Computed values

1. TiSiO4 (titanium orthosilicate) in #186: DFT (PBEsol) volume 21 Å³ per atom
2. Ti2SeS in #44, biaxially strained by +1.5% in the (100) plane: DFT-LDA volume 15 Å³ per atom